[rev-vdW-DF2] F in place of one Ni atom 5.0 Å below the Ni/Si-terminated NiSi(010) surface, axes b < a < c, F relaxes off the site (remark: this method missed its lab check on pure metals): substitution energy (F taken from gaseous HF minus ½ H2, Ni returned to ferromagnetic solid Ni) = 3.19 eV
[DFT (r2SCAN)] substoichiometric polar Pca2_1 ZrO2 with uncompensated oxygen vacancies occupying 3.12% of the O sublattice, (111) film at +2% biaxial strain, Zr32O62 cell, single domain, axis 1 the long one and 3 along the polarization as counted from fluorite (remark: not checked against measurements): elastic constant C11 = 280 GPa, elastic constant C22 = 352 GPa, elastic constant C33 = 338 GPa, elastic constant C23 = 105 GPa, elastic constant C13 = 71 GPa, elastic constant C12 = 99 GPa
[RPBE] cubic ZrN, substitutional S impurity at the N site (remark: not checked against measurements): isotropic principal value of the elastic dipole (positive if it expands the crystal) = 17.3 eV
[ωB97M-V//r2SCAN+rVV10] a-HfO2 with an OH site density of 6.7 sites/nm², reaction C5H7O2* + H* → Hacac at a full inhibitor layer of acetylacetone (enol) (bound by Hacac + OH* → C5H7O2* + H2O; 3.3 per nm²), 1.19 nm² cell (remark: r2SCAN+rVV10 missed its lab check on layers' densities and losses; one patch of a glass that a learned potential made): activation barrier = 1.68 eV, reaction energy (to the adsorbed products) = 1.26 eV, reaction energy (to the separated products) = 2.98 eV, desorption energy of the gaseous product = 1.73 eV
[rev-vdW-DF2//r2SCAN+rVV10] (01-12) surface of α-AlF3 at its pentacoordinate site, reaction Al* + F* + SiH4(g) → AlH* + SiH3F(g) at a top Al atom (originally bonded to 5 F), 1.92 nm² cell (remark: not checked against measurements; a state may be metastable): reaction energy of the ligand's uptake = 1.05 eV
[r2SCAN on r2SCAN+rVV10 geometries] hydrogenated amorphous carbon (a-C:H) with 36% H (modelled as C96H54), one HCl molecule, at one cell's lowest site, centred 2.78 Å from the nearest atom of the undisturbed glass, closest contact H to C 2.22 Å (remark: not checked against measurements; the glass is a bond-switching model; for the intact gas, which may also react with the glass): solution energy (from the free gas, negative if bound) = -0.31 eV
[PBE0-D3(BJ)//ωB97X-D3(BJ)] the gas-phase dissociative ionization e⁻ + PH2(NEt2) → PH2 + NEt2⁺ (rearranged) + 2 e⁻ (remark: not checked against measurements): thermochemical threshold energy at 0 K = 7.78 eV
[r2SCAN+rVV10] GaCl-adsorbed hydroxylated α-Al2O3 (0001) surface, 15.3 bridging OH groups/nm², coverage 0.73 per nm², intact (remark: partly dissociated, with a bond stretched by over 18%): shortest bond from adsorbate Ga to surface O = 2.17 Å, shortest hydrogen bond (O-H···Cl, from the surface's H to the acceptor) = 2.02 Å, largest change in Ga-Cl bond length on adsorption = 0.430 Å